DFT results

According to PBEsol, TiV₃In₂B₂ [P3m1, no. 156] has an atomic volume of 14.2 Å^3/atom. According to GFN1-xTB (tight binding), Pb5ZnSeTe5 [P3m1] has an atomic volume of 28.9 Å^3/atom.